{"compound": "HfSiC2", "space_group": "Pmn21", "method": "PBEsol", "remark": "without LO-TO splitting", "highest zone-center phonon [cm⁻¹]": 866}
{"compound": "ordered Cd0.25Mg0.75S0.5Te0.5", "space_group": "Pm", "system": "+1.5% (001) biaxial strain", "method": "r2SCAN", "energy relative to the unstrained cell [meV/atom]": 3.234, "mean in-plane stress, positive in tension [GPa]": 1.190}
{"compound": "Ge3Se2Te", "space_group": "C2/c", "method": "PBEsol", "bulk modulus [GPa]": 61}
{"compound": "TiSi3C4", "space_group": "P-4m2", "method": "GLLB-SC", "hole mass (harmonic mean over directions) [m_e]": 0.659}
{"compound": "NaAg3ZrSe4", "space_group": "P-43m", "system": "+2% biaxial strain in the (111) plane, other dimensions held", "method": "r2SCAN", "energy relative to the unstrained cell [meV/atom]": 4.516, "mean in-plane stress, positive in tension [GPa]": 1.244}
{"compound": "WRu2Co", "space_group": "P4/mmm", "method": "PBEsol", "remark": "without LO-TO splitting", "highest zone-center phonon [cm⁻¹]": 215}
{"compound": "Zn2Ni3As", "space_group": "R-3m", "method": "LDA", "formation energy [eV per atom]": -0.18}
{"compound": "Al5PAs2Sb2", "space_group": "Imm2", "method": "PBEsol", "lowest optical phonon at the zone centre (negative if imaginary) [cm⁻¹]": 57.15}